Calculated properties

Crystal  Space group  System  Functional  Remark  Emission width at 0 K (electron capture at charge 0) [eV]  Emission width at 0 K (hole capture at charge -1) [eV]
4H-SiC  P63mc  vacancy-B pair (VSi–BC), on the hexagonal site of Si and the quasi-cubic site of C, magnetic moment 1 μB at charge 0 and 2 μB at charge -1, metastable configuration at charge 0  HSE  the same atoms are lower as another defect; may be a broken-symmetry spin state; such values missed their lab check  0.32  0.31